DFT results

* Zn substituting for Rh at the Σ3 (111)[1-10] symmetric tilt grain boundary in CsCl-type RhAl, one solute atom per 0.61 nm²: r²SCAN (remark: not checked against measurements; the solute relaxes over 1 Å off that site) impurity segregation energy at the most favourable site with respect to a substitutional lattice site in bulk RhAl (negative = exothermic) -1.32 eV